DFT results

We ran PBEsol on Cd₅Al₂ (C2/c) (remark: doubtful) and found that its DOS within ~0.4 eV of EF is 0.355 states/eV per atom.
When Zr₄HfAlN₆ (C2/m) is calculated with r2SCAN, the DOS within ~0.4 eV of EF is 0.254 states/eV per atom.
We ran PBEsol on Pt₄NiAg (P4/mmm) (collinear AFM, moments changing sign from one (001) plane to the next) and found that its DOS within ~0.4 eV of EF is 1.206 states/eV per atom, its highest spin moment of any atom is 0.680 μ_B and its energy with respect to the ferromagnetically initialized state is -3.69 meV per Ni atom.
When Mn₃Fe₉Co₂Ni (Cm) is calculated with r2SCAN, the DOS within ~0.4 eV of EF is 0.752 states/eV per atom, the spin polarisation of the electronic states near the Fermi level is -57.32 % and the highest spin moment of any atom is 3.468 μ_B.
When GdSn₃ (P4/mmm) is calculated with PBEsol+U, the DOS within ~0.4 eV of EF is 0.480 states/eV per atom and the highest spin moment of any atom is 6.946 μ_B.
We ran r2SCAN+rVV10 on Hf₅CrN₆ (C2/m) (remark: not the ground state) and found that its DOS within ~0.4 eV of EF is 0.327 states/eV per atom, its spin polarisation of the electronic states near the Fermi level is 9.62 % and its highest spin moment of any atom is 2.364 μ_B.
We ran PBEsol+SOC on CrPd₂ (Fmmm) and found that its DOS within ~0.4 eV of EF is 0.859 states/eV per atom, its highest spin moment of any atom is 2.419 μ_B and its max. abs. orbital moment on a single atom is 0.002 μ_B.
We ran vdW-DF3-opt2 on YCoAl₄ (Cmcm) and found that its DOS within ~0.4 eV of EF is 0.392 states/eV per atom.
When V₂Co₃NiSi₆ (R3m) is calculated with r2SCAN, the DOS within ~0.4 eV of EF is 0.394 states/eV per atom.
When HfFe6Ge4Si2 (P6/mmm) is calculated with r2SCAN (remark: doubtful: this method may have relaxed the cell to another structure than the given one), the DOS within ~0.4 eV of EF is 0.460 states/eV per atom and the highest spin moment of any atom is 2.335 μ_B.
We ran LDA on Co₂N (Pnnm) and found that its DOS within ~0.4 eV of EF is 0.837 states/eV per atom.
When Pd₉Ni₂Au (P4/mmm) (at 3 gigapascals) is calculated with LDA, the DOS within ~0.4 eV of EF is 1.522 states/eV per atom, the spin polarisation of the electronic states near the Fermi level is -28.14 % and the highest spin moment of any atom is 0.788 μ_B.
When Pt₃Pd₂In (Fddd) (at 5 gigapascals) is calculated with r2SCAN, the DOS within ~0.4 eV of EF is 0.776 states/eV per atom.
We ran mBEEF on MoZn₁₂ (Im3̄) and found that its DOS within ~0.4 eV of EF is 0.300 states/eV per atom.
When Cr₅NiS₈ (P2/m) is calculated with r2SCAN, the DOS within ~0.4 eV of EF is 0.304 states/eV per atom, the spin polarisation of the electronic states near the Fermi level is -5.62 % and the highest spin moment of any atom is 3.371 μ_B.
We ran BEEF-vdW on Ru₆CuRhAl₁₆ (C2/m) (+1% isotropic strain within the (001) plane) and found that its DOS within ~0.4 eV of EF is 0.264 states/eV per atom.
When Mo₂RuNiSi₂ (F4̄3m) is calculated with r2SCAN, the DOS within ~0.4 eV of EF is 0.606 states/eV per atom, the spin polarisation of the electronic states near the Fermi level is 46.17 %, the highest spin moment of any atom is 1.679 μ_B and the total energy with respect to the R3m-ordered phase is -1.214 meV/atom.
When VMnCo₄Ga₂ (R3̄m) (50% unlike-species pairs, R3̄m ordering) is calculated with r2SCAN, the DOS within ~0.4 eV of EF is 0.566 states/eV per atom, the spin polarisation of the electronic states near the Fermi level is 28.64 %, the highest spin moment of any atom is 3.307 μ_B and the ΔE relative to the R3̄m ordered structure (100% unlike pairs) is 59.65 meV/atom.
We ran SCAN+rVV10 on HfSn₂PtTe₈ (P2/m) and found that its DOS within ~0.4 eV of EF is 0.378 states/eV per atom.
When NiTi (P31m) (at 8 gigapascals) is calculated with r2SCAN, the DOS within ~0.4 eV of EF is 0.886 states/eV per atom, the spin polarisation of the electronic states near the Fermi level is 21.15 % and the highest spin moment of any atom is 0.376 μ_B.
When W₂Co₈NiGa (P3m1) is calculated with r2SCAN, the DOS within ~0.4 eV of EF is 0.902 states/eV per atom, the spin polarisation of the electronic states near the Fermi level is -46.75 % and the highest spin moment of any atom is 1.903 μ_B.
When Y6As2SbBi3 (C2/m) (at 3 GPa) is calculated with vdW-DF2, the DOS within ~0.4 eV of EF is 0.159 states/eV per atom.
When HfNb₃O₈ (R3̄m) (+1% isotropic strain within the (0001) plane) is calculated with r2SCAN, the DOS within ~0.4 eV of EF is 0.693 states/eV per atom.
We ran LAK on CoPtNi₂Si₄ (Amm2) (60% unlike-species pairs, Amm2 ordering) and found that its DOS within ~0.4 eV of EF is 0.328 states/eV per atom.
When HfZrTaO₆ (I4mm) is calculated with AM05, the DOS within ~0.4 eV of EF is 0.463 states/eV per atom.
We ran PBEsol on Ta₃Ti₃WIr₅ (Cmm2) and found that its DOS within ~0.4 eV of EF is 0.665 states/eV per atom.
When monoclinic Nb₁₂O₂₉ (+1.6% isotropic strain within the (100) plane) is calculated with r2SCAN+SOC, the DOS within ~0.4 eV of EF is 0.179 states/eV per atom.
We ran r2SCAN+D3(BJ) on V3TaS2Se4Te2 (P3m1) and found that its DOS within ~0.4 eV of EF is 0.369 states/eV per atom, its spin polarisation of the electronic states near the Fermi level is 4.67 % and its highest spin moment of any atom is 1.230 μ_B.
When La₄In₅S₁₃ (Pbam) is calculated with v2-sregTM, the DOS within ~0.4 eV of EF is 0.157 states/eV per atom.
We ran HSEsol on Cr3GaC2 (P63/mmc) (+1% uniaxial strain along [11-20]) and found that its DOS within ~0.4 eV of EF is 0.294 states/eV per atom, its spin polarisation of the electronic states near the Fermi level is 29.53 % and its highest spin moment of any atom is 2.142 μ_B.
We ran r2SCAN+SOC on W₁₀O₂₉ (P2/m) and found that its DOS within ~0.4 eV of EF is 0.109 states/eV per atom.
When Ir₂Pd₂CoNi₃Si₄ (Fmm2) (applied [010]–[100] shear of +2.25%) is calculated with PBEsol, the DOS within ~0.4 eV of EF is 0.533 states/eV per atom, the elastic strain energy is 2.218 meV/atom and the shear stress is 2.590 GPa.